DFT results

According to ωB97X-D3(BJ), gaseous SiH(OSiH3)⁻ (doublet, anion of: hydrido(siloxo)silicon) has a Hirshfeld charge on the central Si atom of -0.37 e, a Hirshfeld charge on the lone H on the central Si of -0.16 e, a Hirshfeld charge on the siloxo ligand of -0.47 e, a Hirshfeld spin population on the central Si atom of 0.85, a Hirshfeld spin population on the lone H on the central Si of 0.04 and a Hirshfeld spin population on the siloxo ligand of 0.11. At the r2SCAN ΔSCF on r2SCAN+rVV10 geometries level, a surface Si atom (bonded to 3 Si, and to O of the adsorbate; 0.4 Å below the adsorbate-free surface's top heavy atom) beside intact adsorbed acetone on clean Si(100)-p(2×2) with buckled dimers (coverage 0.85 per nm²) shows a core-level Si 2p3/2 binding energy (from the vacuum level of the adsorbate-free surface, calibrated to one measured line) of 104.63 eV, a core-level Si 2p3/2 binding-energy shift (relative to the substrate's own line) of 0.39 eV, an initial-state part of the Si 2p3/2 shift (relative to the substrate's own line) of 0.15 eV and a final-state (screening) part of the Si 2p3/2 shift (relative to the substrate's own line) of 0.24 eV. At the r2SCAN+rVV10 level, barium-doped HfO2, monoclinic P21/c polymorph, 3.12% cation-site substitution, 1.56% of O sites vacant as compensation (clamped to the polar phase's (001) plane at +1% biaxial strain, in its own lowest orientation, one quasi-random Hf31BaO63 cell) shows a mean Born effective charge of Ba of 2.88 e, a mean Born effective charge of Hf of 5.11 e and a mean Born effective charge of O of -2.56 e. According to HSE06, Ga replacing Si (GaSi) in low quartz (silica) (in its lowest form at each charge) (remark: the supercell may bias an open shell's anisotropy; not checked against measurements) has a transition level above the valence band top at a hydrostatic volume change of -1.5% (+1/0) of 0.177 eV, a transition level above the valence band top at a hydrostatic volume change of +1.5% (+1/0) of 0.163 eV, a transition level above the valence band top at -2% biaxial strain in the (001) plane (+1/0) of 0.187 eV, a transition level above the valence band top at +2% biaxial strain in the (001) plane (+1/0) of 0.169 eV, a transition level above the valence band top at -1% strain under uniaxial stress along [100] in the most favourable orientation (+1/0) of 0.169 eV and a transition level above the valence band top at +1% strain under uniaxial stress along [100] in the most favourable orientation (+1/0) of 0.161 eV. According to r2SCAN, the intrinsic stacking fault on (111) in AlSb (F-43m) (under 3% tensile strain along the plane's normal, counting the work against that constant stress, repeated every 51 Å) (remark: not checked against measurements) has a computed band gap narrowing of 0.026 eV, a valence band edge relative to the perfect crystal's of 0.021 eV and a conduction band edge relative to the perfect crystal's of -0.005 eV. At the r2SCAN with semicore states level, an O atom (bonded to 2 In and 2 Ga at 1.87 to 2.28 Å) in amorphous In-Ga-O with In:Ga = 1:2 (defect-free, quenched sample 1) (remark: such values missed their lab check; a learned potential made the glass) shows a quadrupole coupling C_Q of ¹⁷O of 2.50 MHz. According to RPBE-D3//r2SCAN+rVV10, SiMe3(NMe2) adsorbed on GaN(0001), with NH2 on three in four of the top Ga atoms and NH3 on the rest (coverage 0.95 per nm², intact) (remark: not checked against measurements; the slab has an unscreened polarization field) has an adsorption energy (negative if bound) of -0.57 eV. At the HISS level, normal In-O bond near the interface of a-HfO2 on a-InGaZn4O7 (0.7 Å into the amorphous InGaZn4O7 from interface 2, total charge 0, reaction: among the atoms of In-O + HF, a step that breaks Ga-F, Zn-O, Zn-O, Zn-O, O-Hf, Hf-O, Hf-O and O-H and forms Zn-F, Zn-O, Zn-O, O-Hf, O-Hf, Hf-O, Hf-O and O-H) (remark: one path at one site in one model; a more direct path may be much lower; an end point may not be fully relaxed; may include a change elsewhere in the stack; more than one step, with one saddle converged; not checked against measurements) shows a forward barrier of 1.04 eV and a reverse barrier of 0.95 eV. At the r2SCAN with HSE06 band edges level, C replacing Ta (CTa) in tantalum(V) nitride (Ta3N5) (Cmcm) (on the 8f site with 6 N neighbours at a mean 2.09 Å, with the pure elements as reservoirs) (remark: not checked against measurements) shows a formation energy with Fermi level in mid gap of 6.58 eV and a most stable charge with Fermi level in mid gap of -1 e. At the ωB97X-D3(BJ) level, gaseous Sn(O)Me2 (name: dimethyloxotin) shows a Hirshfeld charge on the Sn atom of 0.66 e, a Hirshfeld charge on the O atom of -0.53 e and a Hirshfeld charge on each methyl ligand of -0.07 e. At the LAK level, GaLi2 (Cmcm) (r2SCAN structure, axes c < a < b) shows a product ρλ of resistivity and mean free path (constant mean free path, along a) of 16.4 ×10⁻¹⁶ Ω m², a product ρλ of resistivity and mean free path (constant mean free path, along b) of 20.5 ×10⁻¹⁶ Ω m², a product ρλ of resistivity and mean free path (constant mean free path, along c) of 11.7 ×10⁻¹⁶ Ω m² and a product ρλ of resistivity and mean free path (constant mean free path, from the conductivity's mean over directions) of 15.3 ×10⁻¹⁶ Ω m². According to r2SCAN+rVV10, Ce-doped monoclinic HfO2 (P21/c) with 6.25% of cation sites substituted (stress-free, one quasi-random Hf30Ce2O64 cell) has a mean static permittivity (at fixed strain) of 18.2, a lowest principal static permittivity (at fixed strain) of 15.2, a middle principal static permittivity (at fixed strain) of 18.9 and a highest principal static permittivity (at fixed strain) of 20.6.